Calculated properties

Q: What does GGA-PBEsol give for a neutral Li vacancy in Rb2LiRhH6 (space group P-3m1) (60-atom cell, from the pure elements)?
A: The energy of formation is 3.52 eV.